Calculated properties

r²SCAN predicts that the (0001) surface of ZrOs2 in P63/mmc (ending in Zr over 3 Os) has a work function of 2.5 eV.